With r2SCAN meta-GGA, we obtain for Mn_Fe (site 2 of 5) in B₄CoFe₇ (Amm2) (site fraction 1/21) a density of states within about 0.4 eV of the Fermi level of 0.494 states/eV per atom, a spin polarisation near the Fermi level of -45.00 %, a net spin moment of the cell of 53.57 μB and a largest spin moment on one atom of 2.675 μB.

Calculations on Ge₂SiSn (P3m1) with r2SCAN+rVV10 yield a density of states within about 0.4 eV of the Fermi level of 0.080 states/eV per atom.

Calculations on Al₂CuNi₃Ti₂ (P3m1) with r2SCAN+rVV10 yield a density of states within about 0.4 eV of the Fermi level of 0.522 states/eV per atom.

With HLE17, we obtain for AlAsNi₅ (P4/mmm) a density of states within about 0.4 eV of the Fermi level of 0.326 states/eV per atom.

With r2SCAN+SOC, we obtain for Ga₃PtZr₄ (Pmm2) a density of states within about 0.4 eV of the Fermi level of 0.619 states/eV per atom.

With r2SCAN meta-GGA, we obtain for Pt substituting for Au (next to 9 Au, 1 La and 4 Zn) in LaAu7Zn5 (C2) (1 in 14) a density of states within about 0.4 eV of the Fermi level of 0.326 states/eV per atom.

Calculations on alpha-Ta2C (P-3m1) with DFT-LDA yield a density of states within about 0.4 eV of the Fermi level of 0.291 states/eV per atom.

Calculations on W_Cr in hexagonal dichromium nitride (site fraction 1/18) with r2SCAN meta-GGA yield a density of states within about 0.4 eV of the Fermi level of 1.002 states/eV per atom.

Calculations on LaMg₂Zn₄ (I4/mmm) with HISS yield a density of states within about 0.4 eV of the Fermi level of 0.356 states/eV per atom.

Calculations on InMg₂N (R-3m) with optB88-vdW (remark: doubtful) yield a density of states within about 0.4 eV of the Fermi level of 0.230 states/eV per atom.

Calculations on Se_S in As₂STi₅ (Pbam) (site fraction 1/4) with BEEF-vdW yield a density of states within about 0.4 eV of the Fermi level of 0.799 states/eV per atom.

Calculations on NbPt6Sn (P4/mmm) with BEEF-vdW yield a density of states within about 0.4 eV of the Fermi level of 0.623 states/eV per atom.